DFT results

* wurtzite ZnO (P63mc), N on O's site next to Si on Zn's site, charge +1: r2SCAN Bader charge on a single Zn atom at 3.4 Å from the defect centre 1.27 e, mean Bader charge on 2 O atoms at 3.4 Å from the defect centre -1.27 e, mean Bader charge on 2 Zn atoms at 3.8 Å from the defect centre 1.28 e, Bader charge on a single Zn atom at 4.0 Å from the defect centre 1.28 e
* amorphous SiO2 with 4.1 OH per nm², reaction O-H* + HfCl4 → O-HfCl3* + HCl at a full inhibitor layer of acetic acid (bound by AcOH + OH* → C2H3O2* + H2O; 3.4 per nm²), less one molecule per cell,, 1.45 nm² cell: r2SCAN+rVV10 (remark: one patch of a glass that a learned potential made; the slab has a lower form) partial charge of the reacting O atom at the transition state from Bader analysis -1.50 e, partial charge of the reacting H atom at the transition state from Bader analysis 0.44 e, partial charge of the reacting Hf atom at the transition state from Bader analysis 2.55 e, partial charge of the reacting Cl atom at the transition state from Bader analysis -0.47 e
* gas-phase dissociative ionization e⁻ + AlMe(AsH3) → Al(AsH3)⁺ + CH3 + 2 e⁻: CCSD(T)//ωB97X-D3(BJ) (remark: not checked against measurements) thermochemical onset at 0 K 8.34 eV
* pseudomorphic Al0.25Ga0.75N/GaN(0001), Al atom (bonded to 4 N at 1.83 to 2.29 Å; 2.7 Å from the defect's centre; 1.7 Å into the Al0.25Ga0.75N from the interface at the N face (000-1) of GaN) at an N vacancy (charge +3; 0.9 Å into the GaN from the interface at the N face (000-1) of GaN) in a stack: r2SCAN ΔSCF on HSE06 geometries (remark: atoms' shifts narrowly missed their lab check; one small model of the interface; the alloy is an ordered stand-in; the frozen core made Al's shifts 12% off in test molecules) Al 2p core-level shift relative to the mean binding energy inside defect-free Al0.25Ga0.75N 1.53 eV
* Hf-O bond breaking by OH⁻(aq) in HfO2 modeled as a Hf(OH)2F-OHf(OH)3 cluster, hydrolysis reaction, 3 additional explicit waters, etchant concentration 1 mol/L: r2SCAN-D4/SMD//B3LYP-D4 (remark: this method missed its lab check; includes the metal's uptake of water; the metal may hold too few waters; forms with a further bridge, which can be much lower, were left out) Gibbs energy change ΔG for forming the prereaction complex from the separated reactants at 25 °C -150.5 kJ mol⁻¹, free energy change from the separate reactants to the Hf-O bond-breaking transition state at 25 °C -98.8 kJ mol⁻¹, Gibbs energy ΔG of the post-reactive complex relative to the reactants at infinite separation (25 °C) -103.9 kJ mol⁻¹
* exchange reaction MoI4(g) + BH3(g) → MoHI3(g) + BH2I(g): PBE0-D3(BJ)//ωB97X-D3(BJ) (remark: not checked against measurements) ΔrH(298 K) 54.5 kJ mol⁻¹
* w-CoO(0001) with a bridging OH density of 5.7 × 10¹⁴ cm⁻² (Co native oxide model), reaction MoCl5 → MoCl4* + Cl* at a full inhibitor layer of aniline (bound by aniline + OH* → C6H6N* + H2O; 3.6 per nm²), cell footprint 1.40 nm²: r2SCAN+rVV10 (remark: not checked against measurements; its electronic state is in doubt; the top may be a constrained point on the way into the layer) transition-state energy relative to the separated reactants -1.36 eV, TS energy on the inhibited surface relative to that on the uninhibited surface, each at its best site 2.72 eV
* the gas-phase dissociative electron attachment e⁻ + NbO2Cl → NbOCl⁻ + O: PBE0-D3(BJ)//ωB97X-D3(BJ) (remark: not checked against measurements) thermochemical onset at 0 K 4.84 eV
* host O atom near the interface of a-HfO2 on a-In3GaZn2O8, 0.1 Å into the amorphous HfO2 from interface 2, total charge +1, reaction: O-H → H on another O, sought towards the channel's middle: HSE06 + transition-state theory with a kT/h prefactor (remark: one path at one site in one model; an end point may not be fully relaxed; may include a change elsewhere in the stack; not checked against measurements) lg(kf/s⁻¹), ZPE-corrected, at 125 °C 9.4, lg(kf/s⁻¹), ZPE-corrected, at 400 °C 11.1, log10 of the backward rate constant in s⁻¹, including ZPE correction, at 125 °C 2.5, log10 of the backward rate constant in s⁻¹, including ZPE correction, at 400 °C 7.0
* CH3NH adsorbed on Al/Ni-terminated NiAl(110): rev-vdW-DF2 (remark: this method missed its lab check) formation energy taking CH4(g), NH3(g) and H2(g) as reference states 0.49 eV
* MgO (Fm-3m), B on Mg's site, charge -1, B relaxed off the site, no free-carrier scattering, 1e20 defects/cm³: PBEsol (partly with r2SCAN force constants) + T-matrix and Boltzmann transport (remark: the same calculation in r2SCAN missed its lab check on dopants that give free carriers; the defect's scattering is probably a little low) mean phonon scattering rate at 2 THz due solely to defect-induced IFC changes 1.2 ns⁻¹, mean phonon scattering rate at 3 THz due solely to defect-induced IFC changes 9.8 ns⁻¹, mean phonon scattering rate at 4 THz due solely to defect-induced IFC changes 140 ns⁻¹, mean phonon scattering rate at 6 THz due solely to defect-induced IFC changes 190 ns⁻¹, mean phonon scattering rate at 8 THz due solely to defect-induced IFC changes 160 ns⁻¹, mean phonon scattering rate at 12 THz due solely to defect-induced IFC changes 210 ns⁻¹
* LaAlO3 with the perovskite structure, film orientation: (111), biaxial strain: -2%, SG: C2/m, axes: pseudocubic a ≤ b ≤ c, T: 0 K, single domain, constant strain: PBEsol (remark: not checked against measurements) average static dielectric constant 23.7, out-of-plane static dielectric constant 25.1, static relative permittivity along the a axis 23.6, static εr along b 23.8, static dielectric constant along c 23.7
* COS adsorbed on fluorinated monoclinic HfO2(-111), with 18.3 F per nm², coverage 0.76 per nm², intact: HSE06-D3//r2SCAN+rVV10 (remark: not checked against measurements; the surface is metastable, as it has a lower form; a bond of the surface opens) energy of adsorption, negative when adsorption is favorable -0.45 eV
* monoclinic ZrO2 (P21/c), Y on Zr's site, in its lowest form at each charge: DD-r2SCAN (remark: not checked against measurements) relaxation volume (charge state -1, electron reservoir at the VBM) 7.2 Å^3, Ω_rel for q = -1 with EF at the conduction-band minimum 6.9 Å^3, linear strain dependence of the formation energy under in-plane biaxial tension on (001), defect charge -1, Fermi level pinned at the valence band edge -149 meV/%, strain derivative of the defect formation energy under uniaxial tension along [100], charge state -1, Fermi level at the VBM -75 meV/%
* InGaZnO4 (P2/m), interstitial O, with its cations ordered, net spin 1 μB at charge +1 and 0 μB at charge 0: HSE06 transition level ε(+/0) measured from the VBM 0.76 eV, transition level ε(+/0) measured down from the CBM 2.26 eV
* single Ta atom on S-deficient freestanding monolayer 1T-ZrS2, with a closest pair of S atoms removed from the top and bottom surfaces: rev-vdW-DF2 on r2SCAN+rVV10 geometries (remark: the same calculation in r2SCAN+rVV10 missed its lab check; includes a lasting relaxation of the sheet; the empty opening is metastable; a lower state that displaces an atom of the sheet isn't counted) depth of the deepest binding site below the free-atom energy (positive if bound) 6.34 eV, energy at the most stable site relative to an adatom on the pristine sheet -0.26 eV
* vanadium on Mo's site beside an adatom of H in free-standing monolayer 2H-MoS2: HSE06 stable charge state at midgap Fermi level 0.00 e, most positive thermodynamically stable charge 0.00 e, most negative stable charge state -1 e
* gas-phase dissociation ZnMe(vinyl) → Zn(vinyl) + CH3: r2SCAN-D4//ωB97X-D3(BJ) (remark: not checked against measurements) BDE(0 K) 2.97 eV
* dissociative ionization of gaseous TeBr(NH2) into Te(NH2) + Br⁺ + 2 e⁻ by electron impact: ωB97M-V//ωB97X-D3(BJ) (remark: not checked against measurements) thermochemical onset at 0 K 13.89 eV
* uncovered (110) face of molybdenum, gain peak (mostly the antisymmetric C-H stretch of CH3 bonded to C) in the infrared difference spectrum (after less before, reacting groups only, field normal to the surface, 20 cm-1 line width) of the step EtSH → SEt* + H* (EtSH dissociates at a bond to H), cell covering 1.1 square nanometres: r2SCAN+rVV10 (remark: such values missed their lab check in r2SCAN+rVV10; the product may have lower forms) harmonic vibrational frequency 3093 cm-1
* amorphous indium zinc oxide with an atomic In:Zn ratio of 1:3, O atom (bonded to 1 In and 3 Zn; 3.23 Å from the defect) at interstitial H (charge -1; as H on metal; nearest metals Zn at 1.7 Å, Zn at 1.7 Å, Zn at 2.9 Å, In at 2.9 Å and Zn at 3.1 Å): r2SCAN (remark: not checked against measurements; a learned potential made the glass; usually not the lowest form at this charge; without the cell's charged background, about 0.2 eV higher per unit of positive charge; with the core hole its sign may differ) initial-state O 1s binding energy relative to the average for oxygen in the defect-free film -0.56 eV, initial-state O 1s core-level binding energy shift relative to the same atom in the defect-free structure -0.03 eV
* adsorbed atomic Cl on Si-terminated CoSi2(111) precovered with 2.7 × 10¹⁴ Co atoms/cm², 1.12 nm² of surface per periodic cell: RPBE//rev-vdW-DF2 (remark: the same calculation in rev-vdW-DF2 missed its lab check on clean surfaces) Ead (negative = bound) -2.87 eV, shift in adsorption energy vs. the clean surface (positive if weaker) -0.12 eV
* AlN(10-10), with one OH on each top Al and one H on each top N, after adsorbing 4.3 HCl per nm², simulation cell with a 0.93 nm² cross-section parallel to the surface: r2SCAN+rVV10 (remark: a rebuilt layer, which a real surface needn't reach; the starting surface has a lower form) mean net atomic charge (Bader) of added Cl with 1 Al neighbours -0.83 e, mean Cl-Al bond distance for added Cl coordinated to 1 Al 2.081 Å
* a-InGaZnO (In:Ga:Zn = 2:1:3), Zn atom (bonded to 4 O at 1.94 to 2.21 Å), melt-quench model no. 1, without defects: r2SCAN with semicore states (remark: such values missed their lab check; a learned potential made the glass) nuclear quadrupole coupling constant C_Q of ⁶⁷Zn 29.0 MHz